Simulation summary

CdHgTe2 (#156), Te on the Hg site (TeHg)
functional: DD-RSH-CAM
remark: further charges may be stable
transition level above valence band (+2/+1): 0.17 eV
transition level below conduction band (+2/+1): 0.70 eV
transition level above valence band (+1/0): 0.34 eV
transition level below conduction band (+1/0): 0.53 eV

Heusler ScCu2In (Fm-3m), (100) surface, ending in ScIn over 2 Cu
functional: r2SCAN
work function: 3.89 eV

Ni3MgB2 (#181), neutral vacancy on the B sublattice (VB), under boron-rich conditions
functional: r2SCAN
formation energy: 1.66 eV

tetragonal barium tungstate, (001) surface plane, terminated by 2 O, with BaW beneath
functional: r2SCAN
surface energy: 0.45 J/m2